At the PBEsol+DMFT level, niobium on the germanium site in Sr2GeO4 (P2_1/c, #14) (on 1 of 4 sublattice sites) shows a largest lasting moment of a d shell in the paramagnet of 0.871 μB and a largest instantaneous moment of a d shell of 1.518 μB.

According to DFT-r2SCAN, the (100) surface of Sn4PbSe5 (C2/m, #12) (t_film = 12.2 Å) (remark: doubtful: the cells may differ in a second way, such as a distortion that only some of them made, so their differences needn't come from the stated change) has an ionization energy of 5.13 eV.

According to DFT-HSE06, Pu2Zn3Ga (R-3m) has a calculated band gap of 0.00 eV.

At the r²SCAN+rVV10 level, Cu2GeSeTe2 (Cm, #8) shows a calculated gap between filled and empty levels of 0.000 eV.

According to DFT-PBEsol, the (001) surface of GaHg2CsTe4 (I222, #23) (t_film = 4.7 Å) has an ionization energy of 5.23 eV.

At the DFT-HSE06 level, the (110) surface of AgKC2 (P4/mmm, #123) (t_film = 9.0 Å) shows an ionization energy of 5.82 eV.

At the DFT-HSE06 level, a (10-10)-oriented slab of Al3Pd2RhHf3 (thickness t ≈ 12 Å (ordered-cell indices), Pt substitution at the outermost Pd sites) shows a density of states within about 0.2 eV of the Fermi level of 0.491 states/eV per atom.

At the DFT-r2SCAN level, a neutral tantalum antisite on the copper site in Cu4Ta5Ge4 (P-1, #2) (supercell size: 26 atoms) shows a density of states within about 0.4 eV of the Fermi level of 0.344 states/eV per atom.

At the r²SCAN+D3(BJ) level, a neutral Si-on-Sc antisite in Sc3Si5 (P31m) (24-atom cell) (remark: doubtful: the average over energy may be far from the value at the Fermi level itself, and can even change the other way) shows a density of states within about 0.4 eV of the Fermi level of 0.330 states/eV per atom.

At the r²SCAN50 level, a neutral barium vacancy (next to 1 Ge and 3 Si) in ordered Ba2Si0.5Ge0.5 (R-3m, #166) (supercell size: 24 atoms) shows a largest spin moment on one atom of 0.529 μB.

According to DFT-PBEsol, ZnIr5W4 (P4/mmm, #123) (remark: without LO-TO splitting) has a highest zone-center phonon frequency of 227 cm-1.

At the PET-MAD-S 1.6 (machine-learned potential) level, Au3AgPt4W4 (I4mm, #107) shows a highest zone-centre vibration of the computed cell of 194.4 cm⁻¹ and an energy of mixing from WPtAg and WPtAu in the P4/nmm structure of -3.270 meV/atom.